Calculated properties

[r²SCAN] Nb13Rh3 (Amm2), platinum incorporated on the rhodium sublattice (next to 11 Nb and 3 Rh), 1/6 substitution: energy of substitution = -0.40 eV
[rev-vdW-DF2] Sr3NiAl3Ge2 (P31m), neutral Al vacancy, 27-atom cell: density of states within about 0.4 eV of the Fermi energy = 0.513 states/eV per atom
[HSEsol] (0 0 1) monoclinic zinc molybdate surface, 7.3 Å thick film: CBM depth below vacuum = 4.85 eV
[r²SCAN+D3(BJ)] CaS2O6, scandium incorporated on the calcium sublattice in a sheet, 1/4 substitution: total spin moment ms of the cell = 1 Bohr magnetons, largest local spin magnetic moment μ_spin = 0.670 Bohr magnetons
[PBEsol] ordered PbSi1.5Ge2.5 (Imm2): density of states within about 0.4 eV of the Fermi energy = 0.133 states/eV per atom, PbSi4–PbGe4 mixing energy (Imm2 endmembers as reference) = -4.345 meV per atom
[TPSSh] Hg2ZnSTe2 (P3m1), copper incorporated on the mercury sublattice (next to 4 Te), 1/8 substitution (remark: doubtful: the k-mesh, or the interpolation on it, may be too coarse): total spin moment ms of the cell = 0.001 Bohr magnetons, largest local spin magnetic moment μ_spin = 0.000 Bohr magnetons
[HISS] Mg8HfZr3Pb4 (I4/mmm): calculated energy band gap = 0.00 eV
[r²SCAN+rVV10] VPt3S4Se4, iron incorporated on the platinum sublattice (next to 3 S and 3 Se) in a sheet, 1/9 substitution: energy of substitution = 0.48 eV
[LDA] RuWO5 (Amm2), at a (100) biaxial strain of -0.75%, indices referred to the ordered structure's axes: density of states within about 0.4 eV of the Fermi energy = 0.262 states/eV per atom
[EAM (force field)] FeCo6Ni2 (Immm) (remark: without LO-TO splitting): highest-frequency Γ mode without LO–TO splitting = 274 cm-1
[HSE06] (11-20) Pt3Ni surface (R-3m), 4.1 Å thick film (remark: doubtful: it includes the strain energy of another functional's geometry): surface energy γ = 2.10 J m-2
[r²SCAN] (1 1 0) CoSn4 surface (Ccce), 5.4 Å thick film: WF = 4.46 eV